First-principles data

According to DFT-r2SCAN, AgCu2Ga [P4/mmm] (on the lattice of RhCu2Ga) (remark: doubtful: differences from other cells or methods may come from unequal k-meshes, smearings or other settings; without LO-TO splitting) has a top zone-centre optical mode of 253 cm^-1. According to AM05, cubic perovskite strontium metasilicate (remark: without LO-TO splitting) has a top zone-centre optical mode of 620 cm^-1. At the vdW-DF-cx level, Pd$_3$Hf [No. 221] shows a density of states within about 0.4 eV of the Fermi energy of 0.579 states/eV per atom. According to DFT-r2SCAN, Sc2SbAsO6 [R3m] has a V/N of 14.7 A^3/atom.